Within DFT (r2SCAN+U), FeTiO3 (P-1) (start: r²SCAN+U) is found to have a band gap of the r2SCAN+U starting point for G0W0 of 1.56 eV.